First-principles data

monoclinic BaScGa8 [C2/m], (010) slab, slab thickness = 9.2 Å by DFT (PBEsol) => average nearest-neighbor distance 2.672 angstrom, slab thickness between the outermost nuclei 7.056 angstrom, smallest interatomic separation 2.527 angstrom